Computed values

H4NI (No. 129), neutral missing I atom (v_I), 48-site supercell | DFT (LDA) | net spin moment of the cell 0.926 μB | largest spin moment on one atom 0.125 μB
inverse Heusler CoFe2Si, (110) slab, d_slab = 5.9 Å | DFT-HSE06 | computed band gap 0.00 eV
Ga3AsSb2 (No. 25), neutral native As interstitial (As_i), vs. pure elements, 24 atoms/cell | PBEsol+D3(BJ) (remark: doubtful: it includes the strain energy of another functional's geometry) | formation energy 1.81 eV
L12 Rh3V, Ti-on-vanadium substitution (Ti_V), doped with 25% titanium | HSEsol | density of states within about 0.4 eV of the Fermi level 0.406 states/eV per atom
Al10Cu2Pt3 (No. 139), Co-on-Cu substitution (Co_Cu), 1/4 substitution | r2SCAN+rVV10 | density of states within about 0.4 eV of the Fermi level 0.385 states/eV per atom
Sn3GeSi6 (Cm), P substituting for Si (site 3 of 6), 1 in 18 | DFT-PBEsol (remark: doubtful) | net spin moment of the cell 0.287 μB | largest spin moment on one atom 0.025 μB
Al2GaP3 (No. 9) | DFT-HSE06 | mean distance from Ga to its 4 nearest neighbours 2.369 Å
Ni2ZrCaSb2 (No. 160), (11-20) slab, d_slab = 8.7 Å | DFT-HSE06 | computed band gap 0.67 eV
Pd2Te, (001)-oriented film, ~12 Å thick, outermost Pd replaced by Ni | DFT-HSE06 | computed band gap 0.00 eV
AlAuNb (No. 107) | DFT-r2SCAN | lattice constant a 2.994 Å | lattice constant c 11.08 Å
Sn4Pd2Sb (No. 166), (0001) slab, d_slab = 9.5 Å | DFT-r2SCAN | mean distance to the nearest neighbour 2.787 Å | distance between the film's outermost nuclei 7.493 Å | shortest distance between two atoms 2.777 Å
hexagonal ZrP (P63/mmc) | DFT (LDA) | density of states within about 0.4 eV of the Fermi level 0.296 states/eV per atom
9R-RuBaO3 (No. 166), Se-on-O substitution (Se_O) (site 1 of 2), 1/18 substitution | DFT-r2SCAN | substitution energy 3.90 eV
SrZnOTe (Cmc21) | MACE-MPA-0+D3(BJ) (machine-learned potential) | bulk modulus 51 GPa
Mo2V (No. 139), neutral C interstitial (C_i), 27-site supercell | r2SCAN+SOC | density of states within about 0.4 eV of the Fermi level 0.527 states/eV per atom
Ge2SiC (Pm), Ga substituting for Si (next to 3 C), 1 in 6 | DFT-r2SCAN | substitution energy -0.19 eV
NdKS2 (No. 166) | HISS | net magnetic moment 0.75 μB/atom
TaBa2O4 (No. 139), (001) slab, d_slab = 19.9 Å | DFT-PBEsol | surface energy 0.48 J/m2
In2S (No. 166), neutral missing S atom (v_S), 24-atom host supercell, In-rich regime | vdW-DF3-opt1 (remark: doubtful: it includes the strain energy of another functional's geometry) | formation energy 0.49 eV
TiSn3S6Se2 (P3m1), neutral Sn vacancy (site 3 of 3), 36-atom cell, from the pure elements | PET-OMat-S+D3(BJ) (machine-learned potential) | formation energy 4.20 eV
FeLa2LiO6 (No. 148), Te-on-Fe substitution (Te_Fe), 1/4 substitution | DFT-r2SCAN (remark: not the ground state) | lattice constant a 5.490 Å | lattice constant c 13.24 Å | mean distance from the doped site to its 6 nearest neighbours 1.909 Å | change in volume per atom 2.735 %
Al3Cu2Y (No. 191), Hg-on-Al substitution (Hg_Al), 1/18 substitution | r2SCAN+SOC | density of states within about 0.4 eV of the Fermi level 0.245 states/eV per atom
SrCaAuAl (Amm2), (010) surface, 6.5 Å film | BLYP (remark: doubtful: it includes the strain energy of another functional's geometry) | surface energy 0.63 J/m2
CoGa2 (I4/mmm), (100) surface, 4.0 Å film | PBEsol+DMFT | largest lasting moment of a d shell in the paramagnet 0.238 μB | largest instantaneous moment of a d shell 1.398 μB | mass enhancement of the quasiparticles 1.284
Zn4PdCa2Si3 (No. 115), Na-on-Ca substitution (Na_Ca), 1/8 substitution | optPBE-vdW | density of states within about 0.4 eV of the Fermi level 0.332 states/eV per atom
ZnCaO2 (No. 62), (001) slab, d_slab = 10.7 Å | DFT (LDA) | ionization energy 6.34 eV
Ni5Au4 (I4/mmm) | MACE-MPA-0 (machine-learned potential) | formation energy 0.10 eV/atom
Ta7GeCo4 (Cm), middle pair | r2SCAN+SOC (remark: doubtful: the average over energy may be far from the value at the Fermi level itself, and can even change the other way) | density of states within about 0.4 eV of the Fermi level 0.837 states/eV per atom
Ca2PF (No. 59), (010) slab, d_slab = 6.4 Å | TASK | electron affinity 0.86 eV
Sc3Y5Sb8 (No. 166), neutral missing Sb atom (v_Sb) (next to 3 Sc and 3 Y), vs. pure elements, 32 atoms/cell | r2SCAN+SOC (remark: doubtful: it includes the strain energy of another functional's geometry) | formation energy 3.43 eV
CdBeSe2 (No. 31), (100) slab, d_slab = 9.7 Å | WC (remark: doubtful: it includes the strain energy of another functional's geometry) | surface energy 0.47 J/m2
L21 AlNi2Ta, (110) slab, d_slab = 12.6 Å | DFT-r2SCAN | mean distance to the nearest neighbour 2.494 Å | distance between the film's outermost nuclei 10.56 Å | shortest distance between two atoms 2.447 Å